Simulation summary

Task: estimate the MACE-MPA-0 (machine-learned potential) result for Al<sub>4</sub>Te<sub>2</sub>SeS in Pm (remark: without LO-TO splitting).
Answer: highest optical phonon frequency at Γ 379 cm^-1